DFT results

We ran LAK on r²SCAN geometries on an In atom (bonded to 5 O; 3.21 Å from the defect) at interstitial H (charge -1; as a hydroxyl; nearest metals Ga at 2.5 Å, Ga at 2.7 Å, In at 2.7 Å, Zn at 2.7 Å and Ga at 2.8 Å) in InGaZnO4 with an amorphous structure (remark: such values missed their lab check, which had only other elements; a learned potential made the glass; it may ionize in a larger cell; metals trap two of the electrons, and in HSE06 such forms are almost never as stable as charge +1; includes a lasting rearrangement of the glass) and found that its quadrupole coupling C_Q of ¹¹⁵In is 255 MHz.
We ran B2GP-PLYP-D3(BJ)//ωB97X-D3(BJ) on gaseous CFCl (name: chlorofluoromethylene) (remark: not checked against measurements) and found that its vertical electron affinity is 0.59 eV and its anion vertical detachment energy is 1.65 eV.
When the reaction Al(Me-amd)(CH3)* → Al(Me-amd)* + CH3* on Ru(0001) (Me-amd: N,N'-dimethylacetamidinate) is calculated with optB88-vdW//rev-vdW-DF2 (remark: the same calculation in rev-vdW-DF2 missed its lab check; no saddle, as the path falls straight to the products), the energy of the proposed path's top above the adsorbed reactant is 0.52 eV.
When the 6-cation-layer free-standing (0001) slab of hexagonal wurtzite AlN (P63mc) (2×2 cell, with 4 × (Cl⁻ added on the positive face and H⁺ added on the negative face) per 33 Å² cell) is calculated with r²SCAN+rVV10 (remark: not checked against measurements), the spacing between cation layers 1 and 2 (counted from the polarization's positive face) is 2.576 Å, the spacing between cation layers 2 and 3 (counted from the polarization's positive face) is 2.519 Å, the spacing between cation layers 3 and 4 (counted from the polarization's positive face) is 2.520 Å, the spacing between cation layers 4 and 5 (counted from the polarization's positive face) is 2.520 Å and the spacing between cation layers 5 and 6 (counted from the polarization's positive face) is 2.528 Å.
We ran transition-state theory on HSE06-D3(BJ)//r²SCAN+rVV10 on tetrakis(dimethylamido)hafnium adsorbed on a full inhibitor layer of butanethiol (bound by BuSH → C4H9S* + H*; 0.7 per nm²) on dried a-SiO2 with strained, exposed Si sites and 1.4 free OH/nm² (1.45 nm² cell, gas at 10 Pa) (remark: not checked against measurements; one patch of a glass that a learned potential made; the slab has a lower form; with estimated vibrations) and found that its log10 of the equilibrium fractional coverage by the intact molecule, ignoring reactions (250 °C) is -1.0.
When a Bi(La) center in hexagonal La2O3 in P-3m1, #164 is calculated with HSE06 (remark: spin-orbit coupling matters here, and is left out; r2SCAN misplaces the host's 4f levels; the host's gap may be too narrow), the transition level above valence band (0/-3) is 4.03 eV, the transition level below conduction band (0/-3) is 1.24 eV, the transition level above valence band (-3/-4) is 4.23 eV and the transition level below conduction band (-3/-4) is 1.04 eV.
When the abstraction reaction SiHCl3 + H → SiHCl2 + HCl in the gas phase is calculated with transition-state theory with Eckart tunneling on ωB97M-V//ωB97X-D3(BJ), the log10 of the reaction probability per collision (100 °C, high-pressure limit) is -13.1, the log10 of the reaction probability per collision (200 °C, high-pressure limit) is -10.8, the log10 of the reaction probability per collision (300 °C, high-pressure limit) is -9.2 and the log10 of the reaction probability per collision (400 °C, high-pressure limit) is -8.2.
When a Sn(Zn)-V(Zn) pair in B4 OZn (charge +2, spin 1, about Cs symmetry, nucleus: Sn with 5 O at 1.93 to 2.33 Å, part of the defect, 4.42 Å from the atom with the most spin) is calculated with r²SCAN on HSE06 geometries (remark: the isotropic part lacks core polarization), the isotropic ¹¹⁹Sn hyperfine coupling a is 14.2 MHz and the axial ¹¹⁹Sn hyperfine coupling b (A∥ = a + 2b) is -0.14 MHz.
We ran rev-vdW-DF2 on AlMe2Cl adsorbed on the bare TiC(100) surface (coverage 0.82 per nm², intact) (remark: the same calculation in r2SCAN+rVV10 missed its lab check; counts from the monomer, though the vapour can be largely dimers) and found that its adsorption energy (negative if bound) is -1.85 eV.
We ran r²SCAN+rVV10 on r²SCAN geometries on one impact of a neutral 5 eV Cl atom on one-layer-thick 2D MoS2 (incident along the normal, aimed at a point 0.1 Å from the highest Mo atom, on a line that passes 1.77 Å from S at the top and 1.80 Å from S at the top, slab at 0 K, at the moment of the greatest force on the projectile) (remark: not checked against measurements; one trajectory, not a mean) and found that its potential energy (relative to the slab at rest and the projectile far away) is 3.46 eV.
When an ordered monolayer of the phosphonic acid C10H6F17O3P (R-PO(OH)2 → RPO3H* + ½ H2, R = 1H,1H,2H,2H-perfluorodecyl) on bare (110)-oriented molybdenum surface (3.58 molecules per nm², 1 per cell) is calculated with rev-vdW-DF2 (remark: this kind of calculation missed its lab check; such tilts were far too large), the tilt of the tails from the surface normal is 28 degrees.
When an In atom (bonded to 5 O; 3.35 Å from the defect) at an O vacancy (charge 0; the missing O was bonded to 4 Zn; nearest metals Zn at 1.5 Å, Zn at 1.8 Å, Zn at 2.0 Å, Zn at 2.4 Å and Zn at 3.2 Å) in amorphous In-Zn oxide (In:Zn = 1:5) is calculated with HSE06 on r²SCAN geometries (remark: such values missed their lab check, which had only other elements; a learned potential made the glass), the quadrupole coupling C_Q of ¹¹⁵In is 132 MHz.